DFT results

With isotropic Eliashberg theory in r²SCAN, we obtain for Ni1 Si1 Zn1 (#129) a superconducting temperature by isotropic Eliashberg theory of 1.1 K.

With isotropic Eliashberg theory in PBEsol, we obtain for Mo2 S6 Ta1 (#193) a superconducting temperature by isotropic Eliashberg theory of 0.3 K.

Calculations on La4S2Br3 (P-3m1) with isotropic Eliashberg theory in r²SCAN yield a superconducting temperature by isotropic Eliashberg theory of 1.1 K.

With isotropic Eliashberg theory in r²SCAN, we obtain for Al1 Ti7 (#187) (spin-orbit: if heavy) a superconducting temperature by isotropic Eliashberg theory of 2.6 K.